Simulation summary

When the product-side complex of the gas-phase protolysis Ta(N(CH3)2)5 + H2O2 = Ta(N(CH3)2)4(OOH) + HN(CH3)2 (total electron spin 0) is calculated with ωB97X-D3(BJ), the entropy at 298 K and 1 bar relative to the separated reactants is -185.8 J/(mol K) and the total Hirshfeld charge on the first reactant's atoms is 0.13 e.
We ran DFT (r2SCAN) on interstitial H in amorphous In-Ga-Zn-O with an In:Ga:Zn atomic ratio of 1:2:1 (N = 171 atoms, sample 8, E_F − E_CBM = 0, with respect to ½H2) (remark: a learned potential made the glass; the activation energy is too high, to judge by measurements) and found that its lowest formation energy plus long-range migration barrier (charge +1) is 0.20 eV.
We ran DFT (r2SCAN) on an In atom (bonded to 5 O; 3.51 Å from the defect) at two interstitial H from a split H2 (charge 0; as one H on metal and a hydroxyl; the metals nearest to either H are In at 1.8 Å, Ga at 2.6 Å, In at 2.7 Å, In at 2.7 Å and In at 2.8 Å) in a-In-Ga-O (cation ratio In:Ga = 2:1) (remark: such values missed their lab check, which had only other elements; a learned potential made the glass) and found that its quadrupole coupling C_Q of ¹¹⁵In is 202 MHz and its field-gradient asymmetry η is 0.56.
When the reaction in which HO2⁻ in water oxidizes the silicon–silicon bond of the Si model cluster Si(SiH3)(OH)2-SiH3 (stepwise oxidation, etchant concentration 1 mol/L, no extra explicit H2O) is calculated with DLPNO-CCSD(T)/CBS//B3LYP-D4 plus ωB97M-V/SMD solvation (remark: this method missed its lab check; the change with temperature is unreliable; with so few waters the barrier may be far off), the log10 of the Eyring rate per bond in s⁻¹ (80 °C, 1 mol/L of etchant) is 8.2.
We ran RPBE//rev-vdW-DF2 on H2* → 2 H* on Me-amd-precovered Ru(10-15) (2.4 Me-amd nm⁻²) (1.69 nm² cell, Me-amd: N,N'-dimethylacetamidinate) (remark: not checked against measurements; an adsorbed state may be short-lived; it may split as it lands) and found that its reaction energy (each species adsorbed separately) is -0.72 eV.
When the reaction Rh(acac)(cod)* → Rh(acac)* + cod* on Rh(111) precovered with 4.5 C2H5 per nm² (1.57 nm² cell, acac: acetylacetonate, cod: 1,5-cyclooctadiene) is calculated with optB88-vdW//rev-vdW-DF2 (remark: the same calculation in rev-vdW-DF2 missed its lab check on clean surfaces' barriers), the activation barrier from the adsorbed reactant is 2.57 eV and the energy of the transition state relative to the gas-phase reactant is 1.49 eV.
We ran PBEsol on rescaled r2SCAN geometries on a free-standing (10-10) nanofilm (thickness 0.71 nm) of tantalum nitride Ta2N [P-3m1] (8 atomic layers, symmetric Ta termination, as-cut d_12 = 0.89 Å to the subsurface Ta layer) (remark: this method missed its lab check on elements' work functions) and found that its work function is 4.27 eV.
We ran DFT (r2SCAN) on interstitial silicon in ordered ZnSe0.25S0.75 [P-43m] (ordered alloy) (remark: the guest may have taken a host atom's site) and found that its distance from the Si atom to its nearest neighbour, S (charge +4) is 2.16 Å.
When the reaction Ni(acac)2(g) + 3 SiH2I2(g) → NiSi(s) + 2 SiI3OC(CH3)(CHC(CH3)(O))(g) + 3 H2(g) (acac: acetylacetonate) is calculated with ωB97M(2) with measured sublimation enthalpies and rev-vdW-DF2's formation energy of the solid (remark: the same calculation in ωB97M-V missed its lab check), the reaction enthalpy at 298 K is -2.10 eV.
We ran optB88-vdW//rev-vdW-DF2 on the reaction SiH3CH3* → SiH2CH3* + H* on Si-terminated PtSi(011) (axes b < a < c) precovered with 5.1 F per nm² (1.58 nm² cell) (remark: the same calculation in rev-vdW-DF2 missed its lab check on clean surfaces' barriers; it may split as it lands) and found that its activation barrier from the adsorbed reactant is 0.43 eV.
When an N atom (bonded to 2 C and Hf; one of 2 alike) of intact adsorbed HfCp(NMe2)3 on clean InP(110) (areal coverage of 0.68 per square nanometer) is calculated with PBEsol ΔSCF on r2SCAN+rVV10 geometries (remark: its lab check passed, but had no case like this), the core-level N 1s binding energy (from the vacuum level of the adsorbate-free surface, calibrated to one measured line) is 403.49 eV.
We ran transition-state theory on r2SCAN+rVV10 on the reaction Te-O + H2O → Te-OH + H-O of one molecule with one Te-O bond in amorphous-phase TeO2 (for one representative 1.86 Å Te–O bond, attacked Te coordinated by 4 O, leaving O by 2 Te, Te–O–Te angle 156°) (remark: not checked against measurements; a learned potential made the glass; other bonds change too; no tunnelling or back reaction) and found that its log10 of the prefactor in s⁻¹ (including the zero-point term, 900 °C) is 13.0.